Calculated properties

| formula | case | theory | remark | result |
|---|---|---|---|---|
| CH₃CH* dissociation to CH₃C* + H* on the RhAl(110) surface exposing both Al and Rh | - | harmonic transition-state theory on r2SCAN+rVV10//rev-vdW-DF2 | the same calculation in rev-vdW-DF2 missed its lab check on barriers | log₁₀ of the forward rate constant kf (s⁻¹) at 200 °C 7.9; log₁₀ of the forward rate constant kf (s⁻¹) at 300 °C 8.9; log₁₀ of the forward rate constant kf (s⁻¹) at 400 °C 9.5; common logarithm of the rate constant of the back reaction in s⁻¹ per site, at 300 °C and unit coverages 4.8 |
| reaction Ti(N(CH3)2)2Cl2* + H* → Ti(N(CH3)2)Cl2* + HN(CH3)2* on N/Ti-terminated TiN(100) | - | harmonic transition-state theory on r2SCAN+rVV10//rev-vdW-DF2 | the same calculation in rev-vdW-DF2 missed its lab check on barriers; the saddle is only one stage's, and another may be higher; DFT didn't follow the whole path | log10 of the forward rate constant in s⁻¹ at 200 °C, per site at unit coverages -3.0; log10 of the forward rate constant in s⁻¹ at 300 °C, per site at unit coverages -0.1; log10 of the forward rate constant in s⁻¹ at 400 °C, per site at unit coverages 2.0; common logarithm of the rate constant of the back reaction in s⁻¹ per site, at 300 °C and unit coverages 5.8 |
| C₆H₆* + O* → cyclo[CCHCHCHCHCH]* + OH* on the Ru(0001) surface | - | harmonic transition-state theory on optB88-vdW//rev-vdW-DF2 | the same calculation in rev-vdW-DF2 missed its lab check on barriers | log10 of the forward rate constant in s⁻¹ at 200 °C, per site at unit coverages -5.8; log10 of the forward rate constant in s⁻¹ at 300 °C, per site at unit coverages -2.5; log10 of the forward rate constant in s⁻¹ at 400 °C, per site at unit coverages -0.2; common logarithm of the rate constant of the back reaction in s⁻¹ per site, at 300 °C and unit coverages 6.3 |
| surface reaction cyclo[CH₂CH₂CH₂CH₂CH₂CH](ads) → cyclo[CH₂CH₂CH₂CH₂CHCH](ads) + H(ads) on Mo(111) | - | harmonic transition-state theory on r2SCAN+rVV10//rev-vdW-DF2 | the same calculation in rev-vdW-DF2 missed its lab check on barriers | log₁₀ of the forward rate constant kf (s⁻¹) at 200 °C 10.0; log₁₀ of the forward rate constant kf (s⁻¹) at 300 °C 10.5; log₁₀ of the forward rate constant kf (s⁻¹) at 400 °C 11.0; common logarithm of the rate constant of the back reaction in s⁻¹ per site, at 300 °C and unit coverages 5.1 |
| dissociation step *Al(C₂H₅)Cl₂ → *AlCl₂ + *C₂H₅ on the Al-terminated (001) facet of theta-phase CuAl₂ | - | harmonic transition-state theory on optB88-vdW//rev-vdW-DF2 | the same calculation in rev-vdW-DF2 missed its lab check on barriers | log₁₀ of the forward rate constant kf (s⁻¹) at 200 °C 4.7; log₁₀ of the forward rate constant kf (s⁻¹) at 300 °C 6.0; log₁₀ of the forward rate constant kf (s⁻¹) at 400 °C 6.9; common logarithm of the rate constant of the back reaction in s⁻¹ per site, at 300 °C and unit coverages 6.5; log10 of the reactive sticking coefficient at 300 °C 0.0 |
| CH₂OH* dissociation to HCHO* + H* at the (110) surface of tungsten | - | harmonic transition-state theory on rev-vdW-DF2 | this method missed its lab check on barriers | log₁₀ of the forward rate constant kf (s⁻¹) at 200 °C 9.4; log₁₀ of the forward rate constant kf (s⁻¹) at 300 °C 10.0; log₁₀ of the forward rate constant kf (s⁻¹) at 400 °C 10.5; common logarithm of the rate constant of the back reaction in s⁻¹ per site, at 300 °C and unit coverages -1.8 |
| surface reaction cyclo[CH(O)CHCHCHCH](ads) → cyclo[CCHCH(O)CHCH](ads) + H(ads) on Ir(211) | - | harmonic transition-state theory on rev-vdW-DF2 | this method missed its lab check on barriers | log₁₀ of the forward rate constant kf (s⁻¹) at 200 °C 4.4; log₁₀ of the forward rate constant kf (s⁻¹) at 300 °C 5.9; log₁₀ of the forward rate constant kf (s⁻¹) at 400 °C 7.0; common logarithm of the rate constant of the back reaction in s⁻¹ per site, at 300 °C and unit coverages 8.0 |
| CNH₂* dissociation to CNH* + H* at the (111) surface of nickel | - | harmonic transition-state theory on rev-vdW-DF2 | this method missed its lab check on barriers | log₁₀ of the forward rate constant kf (s⁻¹) at 200 °C -0.2; log₁₀ of the forward rate constant kf (s⁻¹) at 300 °C 2.0; log₁₀ of the forward rate constant kf (s⁻¹) at 400 °C 3.5; common logarithm of the rate constant of the back reaction in s⁻¹ per site, at 300 °C and unit coverages 1.6 |
| CH₃CH(CH₃)NC(CH₂)NCH(CH₃)CH₃* dissociation to CH₃CH(CH₃)NC(CH₂)NC(CH₃)CH₃* + H* on the NiSi(111) surface exposing both Ni and Si | - | harmonic transition-state theory on optB88-vdW//rev-vdW-DF2 | the same calculation in rev-vdW-DF2 missed its lab check on barriers; the barrier may be too low, as DFT didn't follow the whole path | log₁₀ of the forward rate constant kf (s⁻¹) at 200 °C 1.5; log₁₀ of the forward rate constant kf (s⁻¹) at 300 °C 3.4; log₁₀ of the forward rate constant kf (s⁻¹) at 400 °C 4.7; common logarithm of the rate constant of the back reaction in s⁻¹ per site, at 300 °C and unit coverages 3.1 |
| the reaction Rh(Me-amd)* + O* → Rh(CH3NC(CH3)NCH2)* + OH* on Rh(111) | Me-amd: N,N'-dimethylacetamidinate | harmonic transition-state theory on r2SCAN+rVV10//rev-vdW-DF2 | the same calculation in rev-vdW-DF2 missed its lab check on barriers; the slab's lower magnetic state isn't used | log10 of the forward rate constant in s⁻¹ at 200 °C, per site at unit coverages 2.2; log10 of the forward rate constant in s⁻¹ at 300 °C, per site at unit coverages 3.8; log10 of the forward rate constant in s⁻¹ at 400 °C, per site at unit coverages 5.0; common logarithm of the rate constant of the back reaction in s⁻¹ per site, at 300 °C and unit coverages 2.3 |
| cleavage of iodine from surface-bound SiI₂N(CH₃)₂, with SiIN(CH₃)₂ and I both staying adsorbed, on C54-TiSi₂(111) terminated by silicon | - | harmonic transition-state theory on optB88-vdW//rev-vdW-DF2 | the same calculation in rev-vdW-DF2 missed its lab check on barriers | log₁₀ of the forward rate constant kf (s⁻¹) at 200 °C 10.1; log₁₀ of the forward rate constant kf (s⁻¹) at 300 °C 10.5; log₁₀ of the forward rate constant kf (s⁻¹) at 400 °C 10.9; common logarithm of the rate constant of the back reaction in s⁻¹ per site, at 300 °C and unit coverages 10.0 |
| cleavage of oxygen from surface-bound OSiO, with SiO and O both staying adsorbed, on Al₃Ti(110) terminated by aluminum | - | harmonic transition-state theory on rev-vdW-DF2 | this method missed its lab check on barriers; the surface itself rearranges | log₁₀ of the forward rate constant kf (s⁻¹) at 200 °C 9.6; log₁₀ of the forward rate constant kf (s⁻¹) at 300 °C 10.3; log₁₀ of the forward rate constant kf (s⁻¹) at 400 °C 10.8 |
| cleavage of hydrogen from surface-bound CHNH, with HCN and H both staying adsorbed, on Mo₅Si₃(110) terminated by silicon | - | harmonic transition-state theory on rev-vdW-DF2 | this method missed its lab check on barriers | log₁₀ of the forward rate constant kf (s⁻¹) at 200 °C 1.3; log₁₀ of the forward rate constant kf (s⁻¹) at 300 °C 3.5; log₁₀ of the forward rate constant kf (s⁻¹) at 400 °C 5.0; common logarithm of the rate constant of the back reaction in s⁻¹ per site, at 300 °C and unit coverages 3.0 |
| the reaction Ru(Me-amd)2(CO)2* → Ru(Me-amd)2(CO)* + CO* on Al-terminated RuAl(100) | Me-amd: N,N'-dimethylacetamidinate | harmonic transition-state theory on optB88-vdW//rev-vdW-DF2 | the same calculation in rev-vdW-DF2 missed its lab check on barriers; DFT didn't follow the whole path | log₁₀ of the forward rate constant kf (s⁻¹) at 200 °C 2.8; log₁₀ of the forward rate constant kf (s⁻¹) at 300 °C 4.6; log₁₀ of the forward rate constant kf (s⁻¹) at 400 °C 5.9; common logarithm of the rate constant of the back reaction in s⁻¹ per site, at 300 °C and unit coverages -12.5; log10 of the reactive sticking coefficient at 300 °C 0.0 |
| the reaction CH3NH* → CH3N* + H* on Si-terminated PtSi(011) (axes b < a < c) | - | harmonic transition-state theory on optB88-vdW//rev-vdW-DF2 | the same calculation in rev-vdW-DF2 missed its lab check on barriers | log₁₀ of the forward rate constant kf (s⁻¹) at 200 °C -5.0; log₁₀ of the forward rate constant kf (s⁻¹) at 300 °C -1.9; log₁₀ of the forward rate constant kf (s⁻¹) at 400 °C 0.2 |
| cleavage of iodine from surface-bound SiI₃OCH₃, with SiI₂OCH₃ and I both staying adsorbed, on TaSi₂(101̄2) terminated by silicon | - | harmonic transition-state theory on r2SCAN+rVV10//rev-vdW-DF2 | the same calculation in rev-vdW-DF2 missed its lab check on barriers | log₁₀ of the forward rate constant kf (s⁻¹) at 200 °C 9.4; log₁₀ of the forward rate constant kf (s⁻¹) at 300 °C 10.0; log₁₀ of the forward rate constant kf (s⁻¹) at 400 °C 10.4; log10 of the reactive sticking coefficient at 300 °C -2.4 |